{"compound": "slab model of the monoclinic Hf₀.₅Zr₀.₅O₂ (-111) surface (P21/c, free-standing, 5 cation layers)", "system": "Hf and Zr in alternate planes, with 1 × (O added as a peroxide) on each face per 44 Å² cell", "method": "one-shot HSE06 on r²SCAN+rVV10 orbitals and geometries", "remark": "not checked against measurements; the k-mesh can miss a band edge", "ionisation energy (face with the higher vacuum level) [eV]": 8.03, "ionisation energy (face with the lower vacuum level) [eV]": 8.00, "electron affinity (face with the higher vacuum level) [eV]": 2.62, "electron affinity (face with the lower vacuum level) [eV]": 2.59, "calculated band gap (counting any surface states) [eV]": 5.41}
{"compound": "free-standing brookite TiO₂(100) slab with 6 cation layers", "system": "indexed on a 9.2 × 5.4 × 5.1 Å cell, with 4 H2O taken up on each face per 28 Å² cell", "method": "one-shot HSE06 on r²SCAN+rVV10 orbitals and geometries", "remark": "this method missed its lab check; some molecules are loosely bound and turn easily; sensitive to the arrangement of H; the k-mesh can miss a band edge", "ionisation energy (from the bulk band edge, mean of both faces) [eV]": 7.33}
{"compound": "free-standing (110) film of 7 cation layers cut from zinc blende (F-43m) ZnO", "system": "indexed on a 4.5 × 4.5 × 4.5 Å cell, bare", "method": "HSE06 on r²SCAN+rVV10 geometries", "remark": "this method missed its lab check; the k-mesh can miss a band edge", "ionisation energy (from the bulk band edge, mean of both faces) [eV]": 7.03}
{"compound": "a free-standing (011) film of 12 cation layers cut from monoclinic (P21/c) ZrO2", "system": "bare", "method": "one-shot HSE06 on r²SCAN+rVV10 orbitals and geometries", "remark": "not checked against measurements; the k-mesh can miss a band edge", "ionisation energy (mean of both faces) [eV]": 7.05, "electron affinity (mean of both faces) [eV]": 1.69, "calculated band gap (counting any surface states) [eV]": 5.36}
{"compound": "polar o-phase (Pca21) HfO₂ (011) film with 8 layers of metal ions and vacuum on both sides", "system": "polar axis c, bare, faces named by its polarization as cut", "method": "HSE06 on r²SCAN+rVV10 geometries", "remark": "not checked against measurements; the film left that phase as it relaxed, and what it became depends on the search; the k-mesh can miss a band edge", "ionisation energy (polarization's positive face) [eV]": 6.85, "ionisation energy (polarization's negative face) [eV]": 6.85, "electron affinity (polarization's positive face) [eV]": 1.38, "electron affinity (polarization's negative face) [eV]": 1.38, "calculated band gap (counting any surface states) [eV]": 5.47}
{"compound": "substrate-free Hf₀.₅Zr₀.₅O₂ film 6 cation layers thick, cut parallel to the (101) plane of the tetragonal P42/nmc crystal", "system": "indexed on a 3.6 × 3.6 × 5.2 Å cell, Hf and Zr in alternate planes, bare, doped with 2 Y for Hf and 1 O vacancy per 45 Å² cell, dopants in the middle layers", "method": "one-shot HSE06 on r²SCAN+rVV10 orbitals and geometries", "remark": "not checked against measurements; the doped film is only metastable; the k-mesh can miss a band edge", "ionisation energy (face with the higher vacuum level) [eV]": 7.89, "ionisation energy (face with the lower vacuum level) [eV]": 7.41, "electron affinity (face with the higher vacuum level) [eV]": 2.55, "electron affinity (face with the lower vacuum level) [eV]": 2.07, "calculated band gap (counting any surface states) [eV]": 5.34}
{"compound": "a free-standing (100) film of 8 cation layers cut from rock salt (Fm-3m) AlN", "system": "bare", "method": "HSE06 on r²SCAN+rVV10 geometries", "remark": "not checked against measurements; the k-mesh can miss a band edge", "ionisation energy (mean of both faces) [eV]": 5.33, "electron affinity (mean of both faces) [eV]": 0.99, "calculated band gap (counting any surface states) [eV]": 4.34}
{"compound": "substrate-free ZrO₂ film 6 cation layers thick, cut parallel to the (101) plane of the tetragonal P42/nmc crystal", "system": "indexed on a 3.6 × 3.6 × 5.2 Å cell, 1×2 cell, bare, doped with 2 Y for Zr and 1 O vacancy per 91 Å² cell, dopants in the outermost cation layer", "method": "r²SCAN+rVV10", "remark": "not checked against measurements; the k-mesh can miss a band edge", "ionisation energy (face near the dopants) [eV]": 6.90, "ionisation energy (far face) [eV]": 7.30, "electron affinity (face near the dopants) [eV]": 2.45, "electron affinity (far face) [eV]": 2.84, "calculated band gap (counting any surface states) [eV]": 4.46}
{"compound": "unsupported 6-cation-layer slab model of the (11-20) surface of α-Ga₂O₃ (corundum, R-3c)", "system": "indexed on a 5.0 × 5.0 × 13.4 Å cell, with 2 HF taken up on each face per 39 Å² cell", "method": "one-shot HSE06 on r²SCAN+rVV10 orbitals and geometries", "remark": "not checked against measurements; sensitive to the arrangement of H; the k-mesh can miss a band edge", "ionisation energy (mean of both faces) [eV]": 8.89, "electron affinity (mean of both faces) [eV]": 4.22, "calculated band gap (counting any surface states) [eV]": 4.67}
{"compound": "unsupported 2-cation-layer slab model of the (11-20) surface of α-Al₂O₃ (corundum, R-3c)", "system": "indexed on a 4.8 × 4.8 × 13.0 Å cell, bare", "method": "r²SCAN+rVV10", "remark": "the same calculation in HSE06 missed its lab check; it may have no barrier to the lower form; only metastable; the k-mesh can miss a band edge", "ionisation energy (from the bulk band edge, mean of both faces) [eV]": 8.42}